{"formula": "[AsO(PO4)(OH)]³⁻(aq)", "case": "trigonal pyramidal, singlet, ligand bound by 1 phosphoryl O; ligand, in any protonation state: phosphate", "xc": "B3LYP-D4/C-PCM with no outer waters", "internuclear distance between the most positively charged H and the O bonded to it [Å]": 0.998, "ZPE [kJ/mol]": 83.2, "CN(As)": 3}
{"formula": "A-lanthana", "case": "Cr dopant on a La site, net spin 0 μB at charge +3 and 1 μB at charge +2", "xc": "r²SCAN", "remark": "the host also self-traps holes; such barriers missed their lab check, and real ones can be far lower", "height of the crossing point above the initial-state minimum in the configuration coordinate diagram, hole capture at q = +2 [eV]": 0.01, "Eb (Marcus), hole capture, q = +2 [eV]": 0.02}
{"formula": "reaction 5 TiCpCl3(g) + 23 SiH4(g) → Ti5Si3(s) + 5 cyclo[CH(SiH3)CHCHCHCH](g) + 15 SiH3Cl(g) + 16 H2(g)", "xc": "r2SCAN+rVV10//rev-vdW-DF2", "remark": "this method missed its lab check, putting depositions too far uphill", "reaction energy without zero-point or thermal corrections [eV]": 6.94, "thermodynamic driving force as ΔG of reaction at 200 °C, each gas at 1 bar [eV]": 1.73, "thermodynamic driving force as ΔG of reaction at 300 °C, each gas at 1 bar [eV]": 0.75, "thermodynamic driving force as ΔG of reaction at 400 °C, each gas at 1 bar [eV]": -0.30}
{"formula": "Si(100)-(2×1) passivated with one H per dimer atom (two per dimer)", "case": "etch step Cl(g) → Cl (on its neighbour Si), with the surface's Si-Si parted (the first reaction of Cl• near the Si-Si back bond of (*Si)2(*SiH)SiCl), 1.18 nm² cell", "xc": "rev-vdW-DF2//r2SCAN+rVV10", "remark": "not checked against measurements; the path was followed in a higher electronic state; without the halogen atom's spin-orbit coupling", "reaction energy with the separated reactants as the zero of energy [eV]": -1.77}
{"formula": "rs-MgO (16-f.u. supercell, 2 Mg replaced with Be)", "case": "one quasi-random cell, (111) film clamped to the lattice of TiN, space group P1, pseudocubic axes a ≤ b ≤ c", "xc": "r2SCAN+rVV10", "remark": "this method missed its lab check; r2SCAN+rVV10 missed a lab check of how strain shifts anatase's soft mode", "soft-mode share of the a-axis lattice permittivity": 0.09}
{"formula": "zirconium silicate", "sg": "#141", "case": "Ba dopant on a Zr site", "xc": "HSE06", "emission bandwidth at 300 K for electron capture by a center of charge -1 [eV]": 0.61}
{"formula": "gas-phase abstraction Pt(CH3)3Cp + CH3 → Pt(CH2)(CH3)2Cp + CH4", "xc": "transition-state theory with Eckart tunneling on ωB97M-V//ωB97X-D3(BJ)", "remark": "not checked against measurements", "log10 rate constant (cm3 molecule-1 s-1, 100 °C, high-P limit)": -19.1, "log10 rate constant (cm3 molecule-1 s-1, 200 °C, high-P limit)": -18.1, "log10 rate constant (cm3 molecule-1 s-1, 300 °C, high-P limit)": -17.3, "log10 rate constant (cm3 molecule-1 s-1, 400 °C, high-P limit)": -16.7}
{"formula": "substitutional carbon (C_O) near the interface in an amorphous HfO2-on-InGaZnO4 stack, both layers amorphous", "case": "0.9 Å into the amorphous InGaZnO4 from interface 1", "xc": "r²SCAN", "remark": "one site in one model; shallow levels aren't counted; includes a wider rearrangement of the stack; its depth differs with its charge", "most stable defect charge state with the Fermi energy at the amorphous InGaZnO4 valence-band edge [e]": 6, "q at EF = E_CBM of amorphous InGaZnO4 [e]": 4}
{"formula": "a-InGaZnO (In:Ga:Zn = 4:1:1)", "case": "metal with a share of the trapped electrons at an O vacancy (charge 0)", "xc": "r2SCAN ΔSCF", "remark": "not checked against measurements; a learned potential made the glass; some sites may ionize in a larger cell; some sites aren't minima in HSE06; some sites include a lasting rearrangement of the glass", "mean shift in In 3d core-electron binding energy (ΔCEBE) across 36 sites where the atom is indium, measured from that element's average in the defect-free film [eV]": -0.24, "minimum In 3d core-level shift (CLS) across 36 In sites, referenced to the mean In binding energy in the defect-free film [eV]": -0.59, "In 3d BE shift vs. the defect-free film's In mean (highest of 36 sites occupied by In) [eV]": 0.23, "1σ spread of the In 3d core-level binding-energy shift over 36 sites where that atom is In [eV]": 0.21, "In 3d core-level shift (CLS) averaged over the 5 sites with 3 O as bonded neighbours and referenced to the mean In binding energy in the defect-free film [eV]": -0.12, "In 3d core-level shift (CLS) averaged over the 24 sites with 4 O as bonded neighbours and referenced to the mean In binding energy in the defect-free film [eV]": -0.28}
{"formula": "bare (-111) surface of monoclinic ZrO2", "case": "reaction Zr(SCH3)2* + CH3SH(g) → Zr(SCH3)3* + H* (on O) at a top Zr atom (originally bonded to 6 O), 1.33 nm² cell", "xc": "rev-vdW-DF2//r2SCAN+rVV10", "remark": "not checked against measurements; a state may be metastable", "ΔE_rxn for the ligand-uptake step [eV]": 0.25}
{"formula": "wurtzite GaN", "sg": "P63mc", "case": "Ca on Ga's site next to Zn on Ga's site, charge -1, spin 1/2, about Cs symmetry, nucleus: N with 4 Ga at 1.93 to 1.96 Å, 2.9 Å from the atom with the most spin, mean of 2 alike", "xc": "r2SCAN on HSE06 geometries", "¹⁴N quadrupole coupling constant e²qQ/h [MHz]": 0.24, "spin-up minus spin-down electron count in the atom's Voronoi cell [electrons]": 0.044}
{"formula": "diffusion of Ti along the Cu(111)–TaN(0001) coincidence boundary, with Ta-terminated WC-type TaN", "case": "matched at 4:3 surface cells, rotated by 30°, TaN strained by -0.6% and -0.6%", "xc": "RPBE", "remark": "the same calculation in r2SCAN missed its lab check; an idealized interface", "migration barrier of the Ti_Cu–V_Cu complex in the [-101] direction [eV]": 0.60, "migration barrier of the Ti_Cu–V_Cu complex in the [1-21] direction [eV]": 0.60}
{"formula": "strained Si pseudomorphic on Si0.75Ge0.25(001)", "case": "Si atom (bonded to 4 Si at 2.36 to 2.37 Å; 2.9 Å from the defect's centre; 2.0 Å into the Si from the interface) at interstitial H (charge -1; 1.9 Å into the Si from the interface) in a stack", "xc": "r2SCAN ΔSCF on HSE06 geometries", "remark": "atoms' shifts narrowly missed their lab check; one small model of the interface; the frozen core made Si's shifts 12% too large in test molecules; includes this model's interface dipole", "Si 2p core-level shift relative to the mean binding energy inside defect-free Si0.75Ge0.25 [eV]": -0.28}
{"formula": "cubic gallium phosphide", "case": "La dopant on a Ga site, neutral", "xc": "PBEsol (partly with r2SCAN force constants) + T-matrix", "remark": "not checked against measurements; from a small supercell, whose images affect the defect strongly; rough, as an atom is too loosely held to be harmonic", "lowest resonance frequency of phonon scattering from scattering phase shifts, sharp and broad resonances alike [THz]": 0.89}
{"formula": "reaction SiH3CH3* → CH3* + SiH3* on Si-terminated CoSi2(111) precovered with 3.4 (EtCp) per nm²", "case": "1.49 nm² cell", "xc": "harmonic transition-state theory on optB88-vdW//rev-vdW-DF2", "remark": "the same calculation in rev-vdW-DF2 missed its lab check on clean surfaces' barriers; the layer has a lower arrangement that the search missed; only an estimate, as no saddle converged", "decadic logarithm of the forward rate coefficient in s⁻¹ at 200 °C": -22.7, "decadic logarithm of the forward rate coefficient in s⁻¹ at 300 °C": -16.7, "decadic logarithm of the forward rate coefficient in s⁻¹ at 400 °C": -12.4, "log10(reaction probability per collision from the gas) at 300 °C, site blocking by the layer ignored": -28.0}
{"formula": "polar orthorhombic (Pca21) ZrO2 with Sr on 6.25% of the cation sites and Nb on 12.5% of the cation sites", "case": "stress-free, one quasi-random Zr26Nb4Sr2O64 cell, single domain, axis 1 the long one and 3 along the polarization as counted from fluorite", "xc": "r2SCAN+rVV10", "remark": "not checked against measurements", "second-order elastic constant C11 [GPa]": 305, "second-order elastic constant C22 [GPa]": 352, "second-order elastic constant C33 [GPa]": 367, "second-order elastic constant C23 [GPa]": 124, "second-order elastic constant C13 [GPa]": 98, "second-order elastic constant C12 [GPa]": 118}
{"formula": "bixbyite indium(III) oxide", "case": "pair made of a Zr dopant on an In site and an Al dopant on an In site, charge +1, on the In site with 6 O at 2.18 Å and the In site with 6 O at 2.13 to 2.23 Å", "xc": "r²SCAN", "remark": "such values missed their lab check", "initial-state O 1s BE shift vs. pristine bulk (one atom, 0.8 Å from defect center) [eV]": 0.25, "initial-state O 1s BE shift vs. pristine bulk (one atom, 2.4 Å from defect center) [eV]": 0.09, "initial-state O 1s core-level binding-energy shift relative to the perfect crystal (single atom 2.5 Å from the defect center, lower value of the 2 inequivalent sites at that distance) [eV]": 0.41, "initial-state O 1s core-level shift (CLS, binding-energy scale) from pristine bulk for one atom in the shell 2.5 Å from the defect center, higher in value of the shell's 2 site classes [eV]": 0.53, "initial-state O 1s BE shift vs. pristine bulk (one atom, 2.6 Å from defect center) [eV]": 0.06, "initial-state O 1s BE shift vs. pristine bulk (one atom, 2.9 Å from defect center) [eV]": 0.12}
{"formula": "aqueous acid–base equilibrium [Ba(C2O4)(H2O)8] ⇌ [Ba(C2O4)(OH)(H2O)6]⁻ + H⁺ + H2O", "case": "ligand, in any protonation state: oxalate", "xc": "r2SCAN-D4/SMD//B3LYP-D4 with 12 explicit outer waters", "remark": "the same calculation in ωB97M-V/SMD missed its lab check; the method's mean absolute error on like measurements is 2.6 log units", "acid ionization constant (pK_a) at 25 °C": 12.6}
{"formula": "(101)-oriented alpha-cristobalite SiO2 with a silanol number of 4.9 OH/nm2 (all single silanols)", "case": "reaction OH* + EtOH → OEt* + H2O (surface group's replacement), 1.63 nm² cell", "xc": "r2SCAN+rVV10", "saddle-point distance R(H···O) of the bond formed in the reaction [Å]": 1.28, "saddle-point distance R(Si···O) of the bond formed in the reaction [Å]": 1.78, "TS bond length of the scissile O-H bond [Å]": 1.14, "TS bond length of the scissile Si-O bond [Å]": 1.92, "lower bound on the magnitude of the unstable-mode frequency at the transition state [cm-1]": 893}
{"formula": "amorphous In-Ga-O with In:Ga = 2:1", "case": "108 O atoms, defect-free, quenched sample 3", "xc": "LAK on r2SCAN geometries", "remark": "such values missed their lab check; a learned potential made the glass", "absolute oxygen-17 quadrupolar coupling C_Q averaged over all oxygen atoms [MHz]": 3.34, "site-averaged magnitude of the ¹⁷O NMR quadrupolar coupling C_Q (52 sites with 3 metal atoms in the first coordination shell) [MHz]": 4.44, "site-averaged magnitude of the ¹⁷O NMR quadrupolar coupling C_Q (54 sites with 4 metal atoms in the first coordination shell) [MHz]": 2.34}
{"formula": "aqueous [Hf(C6H4O2)2(OH)2]²⁻ ion", "case": "octahedral, singlet, ligand bound by 4 phenolic O; ligand, in any protonation state: catecholate", "xc": "B3LYP-D4/C-PCM with 12 explicit outer waters", "mean Hf–O bond length to the ligand's phenol group [Å]": 2.149, "average hafnium–hydroxide bond distance [Å]": 2.067, "total number of HBs donated to the outer solvating waters": 1, "number of hydrogen bonds donated to the solute by outer-shell water molecules": 10}
{"formula": "monoclinic HfO2", "sg": "P21/c", "case": "C on O's site next to Nb on Hf's site, charge 0, spin 1/2, on the O site with 4 Hf at a mean 2.20 Å, about C1 symmetry, nucleus: Nb with 6 O at 1.95 to 2.30 Å and 1 C at 2.00 Å, part of the defect, 2.0 Å from the atom with the most spin", "xc": "HSE06", "remark": "not checked against measurements; this charge is never the stable one", "eQV_zz/h of the ⁹³Nb nucleus [MHz]": 99.6, "EFG asymmetry parameter η": 0.67}
{"formula": "hydroxylated α-Al2O3(0001) (15.3 bridging OH/nm²)", "case": "Ir atom (in a molecule with no bond to the surface; bonded to 6 O) of intact adsorbed Ir(acac)3, coverage 0.73 per nm²", "xc": "PBEsol ΔSCF on r2SCAN+rVV10 geometries", "remark": "its lab check passed, but had no case like this; its calibration, in a metal, may not carry over; less sure for a transition metal in a compound", "binding energy Eb of the iridium 4f7/2 level with respect to the vacuum level of the surface without adsorbates (calibrated to one measured line) [eV]": 66.61}
{"formula": "Ir(EtCp)(cod) adsorbed on Ir(111) precovered with 5.6 CO per nm²", "case": "1.61 nm² cell, cod: 1,5-cyclooctadiene", "xc": "rev-vdW-DF2", "remark": "this method missed its lab check on clean surfaces", "binding energy to the surface (negative if bound) [eV]": -1.42, "coverage-induced change in adsorption energy from the clean surface (positive if weaker) [eV]": -0.08}
{"formula": "beta-gallium(III) oxide", "sg": "#12", "case": "pair made of a vacancy on the O sublattice and a Be dopant on a Ga site, charge 0, spin 1/2, on the Ga site with 4 O at a mean 1.84 Å and the O site with 3 Ga at a mean 1.91 Å, about Cs symmetry, nucleus: O with 4 Ga at 1.87 to 2.11 Å, 2.01 Å from the atom with the most spin, mean of 2 alike", "xc": "HSE06", "remark": "this charge is never the stable one", "¹⁷O isotropic hyperfine coupling constant [MHz]": -51.0, "uniaxial hyperfine constant b of the oxygen-17 nucleus (A∥ = a + 2b) [MHz]": -4.75, "nuclear quadrupole coupling constant of ¹⁷O [MHz]": -2.21, "EFG asymmetry parameter η": 0.47, "spin-up minus spin-down electron count in the atom's Voronoi cell [electrons]": 0.041, "local s-channel spin population (PAW-sphere projection) [electrons]": 0.005}
{"formula": "MgZn3Se4", "sg": "#215", "case": "Ag dopant on a Zn site, an ordered alloy, with the pure elements as reservoirs", "xc": "rev-vdW-DF2 with HSE06 band edges", "remark": "not checked against measurements", "ΔHf (EF = E_VBM + Eg/2) [eV]": 1.77, "thermodynamically stable charge state at EF = E_VBM + Eg/2 [e]": -1}
{"formula": "zinc-blende indium phosphide", "case": "Ru dopant on an In site, net spin 1 μB at charge 0 and 2 μB at charge -1", "xc": "HSE06", "offset ΔQ of the potential energy curve minima for charge states 0 and -1 [amu^½ Å]": 2.67, "largest atomic displacement between the 0 and -1 charge states [Å]": 0.12}
{"formula": "clean Co(0001) surface", "case": "C atom (bonded to H and 2 C, and to 2 Co of the surface) of intact adsorbed MgCp2, coverage 1.19 per nm²", "xc": "r2SCAN+rVV10", "remark": "partly dissociated, with a bond stretched by over 18%; at best metastable, as a reacted form is lower", "r(C-H) [Å]": 1.12, "shortest C–C bond [Å]": 1.44, "maximum C–C bond length [Å]": 1.45, "closest C–Co contact distance to the surface [Å]": 2.27, "d_max(C–Co) to the surface [Å]": 2.37, "height h above the top non-H atom of the adsorbate-free slab [Å]": 2.0}
{"formula": "the first intermediate in the aqueous cleavage of the Si-N bond of Si(CH3)(NH2)2-NHSiH3 (a cluster model of SiCN) by H2F3⁻", "case": "3 further explicit waters, etchant at 1 mol/L, associative path; at this point: adduct", "xc": "B3LYP-D4/C-PCM", "Si–N(leaving group) distance [Å]": 1.755, "silicon–fluorine distance in the new bond [Å]": 1.742, "angle of the new bond relative to the bond to the leaving group [°]": 90}
{"formula": "clean Ge(001)-2×1", "case": "reaction SiHCl3(g) → SiCl3* + H* (dissociative adsorption; SiCl3 goes to the Sn atom and H to the Ge atom) at neighbouring atoms of two dimers in one row (bare Ge and bare Sn), 2.56 nm² cell", "xc": "r2SCAN+rVV10", "remark": "this method missed its lab check on barriers", "ΔE‡ (from the adsorbed state) [eV]": 0.65, "transition state energy with respect to the isolated reactants [eV]": 0.24, "activation energy of the reverse reaction [eV]": 1.34, "overall energy barrier (largest rise from any state to a later one) [eV]": 0.65}
{"formula": "zinc-blende gallium arsenide", "sg": "#216", "case": "pair made of an interstitial H atom and a vacancy on the As sublattice, net spin 0 μB at charge +2 and 1 μB at charge +1, in a metastable form at charge +1", "xc": "r²SCAN", "remark": "one charge is never the lowest (negative U); such barriers missed their lab check, and real ones can be far lower", "classical activation energy for electron capture at charge +2, from the CC diagram [eV]": 0.01, "Marcus barrier for electron capture in charge state +2 [eV]": 0.00, "height of the crossing point above the initial-state minimum in the configuration coordinate diagram, hole capture at q = +1 [eV]": 0.00, "Eb (Marcus), hole capture, q = +1 [eV]": 0.00}
{"formula": "interstitial H near the Al2O3/GaAs(001) interface, the GaAs being As-terminated", "case": "1.0 Å into the GaAs from interface 2, the lower As-terminated (001) face of GaAs against Al2O3, bonded to 1 As at charge +1, bonded to 1 As at charge -1", "xc": "HSE06", "remark": "one site in one model", "spin-only total magnetic moment of the supercell, charge state -1 [μ_B]": 0.00, "d(H–As), shortest bond of the H atom, q = -1 [Å]": 1.546, "IAO partial charge on H (charge state -1) [e]": -0.01}